wurtzite LiF (P6$_{3}$mc) | r²SCAN+rVV10 | density 2.21 g/cm³ | energy above competing phases 44 meV/atom | cohesive energy 4.41 eV/atom; vs experiment: LiF (Fm-3m): density = 2.635 g/cm³ (298 K), cohesive energy = 849 kJ/mol (298 K, enthalpy of atomization at 25 C)
MgGeP2 (I-42d) | DFT (r2SCAN) | density 2.99 g/cm³ | energy above competing phases 4 meV/atom | cohesive energy 3.49 eV/atom; vs experiment: MgGeP2 (sphalerite, F-43m): density = 2.92 g/cm³ (298 K, X-ray)
elpasolite Cs$_{2}$LiLaBr$_{6}$ (Fm$\bar{3}$m) | r²SCAN+rVV10 | density 4.22 g/cm³ | energy above competing phases 14 meV/atom | cohesive energy 3.74 eV/atom; vs experiment: Cs2LiLaBr6 (elpasolite, Fm-3m): density = 4.2 g/cm³ (single crystal, Ce-doped)
RhAsS (Pca2$_{1}$) | r²SCAN+rVV10 | density 7.18 g/cm³ | energy above competing phases -183 meV/atom | cohesive energy 4.75 eV/atom; vs experiment: RhAsS (pyrite type, Pa-3): density = 7.22 g/cm³ (298 K, X-ray density)
LiRhH (P4/mmm) | vdW-DF-cx | density 6.72 g/cm³ | energy above competing phases 159 meV/atom | states at Fermi level 0.46 per eV per atom
WFeSi (F$\bar{4}$3m) | DFT (r2SCAN) | density 10.62 g/cm³ | cohesive energy 5.93 eV/atom
LiNbPd$_{6}$ (P6$_{3}$/mmc) | DFT (r2SCAN) | density 10.30 g/cm³ | energy above competing phases 51 meV/atom | cohesive energy 4.41 eV/atom | states at Fermi level 0.69 per eV per atom
SrThSb (I4/mmm) | r²SCAN+rVV10 | density 7.32 g/cm³ | energy above competing phases 47 meV/atom | cohesive energy 4.60 eV/atom | states at Fermi level 0.49 per eV per atom
tetragonal GeS2 (I-42d) | r²SCAN+rVV10 | density 3.25 g/cm³ | energy above competing phases -118 meV/atom | cohesive energy 3.80 eV/atom; vs experiment: GeS2 (orthorhombic, Fdd2): density = 3.01 g/cm³; GeS2 (phase not stated): cohesive energy = 3.63 eV per atom (heats of formation)
Ta3WS8 (P63/mmc) | DFT (r2SCAN) | density 6.80 g/cm³ | energy above competing phases 12 meV/atom | cohesive energy 5.74 eV/atom | states at Fermi level 0.57 per eV per atom
Ba$_{3}$GeSeS$_{4}$ (R3m) | rev-vdW-DF2 | density 4.32 g/cm³
TiMoTe (P4/nmm) | r²SCAN+D4 | density 7.47 g/cm³ | states at Fermi level 0.444 per eV per atom